DFT results

An ordered monolayer of the alcohol C8H18O (R-OH → RO* + H*, R = octyl, H* on a surface anion) on bare m-HfO2(-111) surface (2.29 molecules/nm², 1 per cell) was studied in rev-vdW-DF2 (remark: this kind of calculation missed its lab check), where its monolayer thickness (from the uncoated surface's top atom to the molecules', not counting H) equals 5.1 Å.
Within rev-vdW-DF2, an ordered monolayer of the thiol C6H6S (R-SH → RS* + H*, R = phenyl, H* on a surface anion) on bare (101) surface of anatase TiO2 (2.58 molecules/nm², 1 per cell) (remark: this kind of calculation missed its lab check; protons moved, so the layer isn't quite the equation's product) is found to have a monolayer thickness (from the uncoated surface's top atom to the molecules', not counting H) of 3.5 Å.